{"compound": "YScInAl", "space_group": "F-43m", "system": "neutral Y vacancy, 32-atom cell, from the pure elements", "method": "PET-OMAD-S (machine-learned potential)", "ΔEf [eV]": 1.28}
{"compound": "Ca6Sn2O", "space_group": "Fm-3m", "system": "neutral Sn vacancy, 36-atom cell, from the pure elements", "method": "HSE06", "remark": "doubtful: it includes the strain energy of another functional's geometry", "ΔEf [eV]": 4.27}
{"compound": "Ta2NaKO6", "space_group": "Amm2, orthorhombic", "system": "neutral v(Na), 40 atoms per supercell, pure elements as reference", "method": "PBEsol", "ΔEf [eV]": 4.13}
{"compound": "Bi6AuPd", "space_group": "R-3, rhombohedral", "system": "neutral v(Au), 32 atoms per supercell, pure elements as reference", "method": "PET-OMAD-S (machine-learned potential)", "ΔEf [eV]": 0.60}
{"compound": "GaZn3Au4Ba2", "space_group": "P-4m2, tetragonal", "system": "neutral H(i), 30 atoms per supercell, pure elements as reference", "method": "rMS-RPBEl", "remark": "doubtful: it includes the strain energy of another functional's geometry", "ΔEf [eV]": 0.35}
{"compound": "Cr3Mo5N8", "space_group": "Pmm2, orthorhombic", "system": "neutral C(i), 32 atoms per supercell, pure elements as reference", "method": "LDA", "remark": "doubtful: it includes the strain energy of another functional's geometry", "ΔEf [eV]": 2.28}
{"compound": "Ga2Cu2LaMg", "space_group": "C2/m, monoclinic", "system": "neutral v(La), 24 atoms per supercell, pure elements as reference", "method": "r²SCAN", "ΔEf [eV]": 3.89}
{"compound": "Rh6YSi4", "space_group": "P-6m2, hexagonal", "system": "neutral v(Rh) (4-fold site), 33 atoms per supercell, pure elements as reference", "method": "r²SCAN", "ΔEf [eV]": 2.08}
{"compound": "Al3Cu4Ag", "space_group": "Pmma, orthorhombic", "system": "neutral B(i), 32 atoms per supercell, pure elements as reference", "method": "r²SCAN", "remark": "doubtful", "ΔEf [eV]": 2.65}
{"compound": "NaLaNiWO6", "space_group": "P21/m", "system": "neutral O vacancy (site 4 of 4), 40-atom cell, from the pure elements", "method": "BEEF-vdW", "remark": "doubtful: it includes the strain energy of another functional's geometry", "ΔEf [eV]": 4.05}
{"compound": "TaCaGe", "space_group": "P4/nmm, tetragonal", "system": "neutral C(i), 24 atoms per supercell, pure elements as reference", "method": "PBEsol", "ΔEf [eV]": -0.49}
{"compound": "Cu7Rh", "space_group": "Fm-3m, cubic", "system": "neutral Rh(Cu) (next to 12 Cu), supercell of 32 atoms, under rhodium-rich conditions", "method": "SOGGA", "ΔEf [eV]": 0.62}